Calculated properties

- InN(10-10) surface without adsorbates, reaction CBr4(g) → CBr3* + Br* (dissociative adsorption; CBr3 goes to the In atom and Br to the N atom) at two bonded surface atoms (bare In and bare N), surface cell area 1.61 nm²: r2SCAN+rVV10 Bader charge of the reacting In atom at the transition state 1.56 e, Bader charge of the reacting N atom at the transition state -1.22 e, Bader charge of the reacting C atom at the transition state -0.04 e, Bader charge of the reacting Br atom at the transition state -0.01 e
- α-cristobalite SiO2(101) with 4.9 single silanols per nm², reaction O-InMe2* + glycol → O-InMe(OCH2CH2OH)* + CH4 (co-reactant's ligand exchange; following O-H* + InMe3 → O-InMe2* + CH4; the grafted In is bonded to one O and one OH of the surface), 1.63 nm² cell: r2SCAN+rVV10 (remark: charges from the smooth valence density) Bader charge on the reacting In atom in the transition state 1.62 e, Bader charge on the reacting C atom in the transition state -0.41 e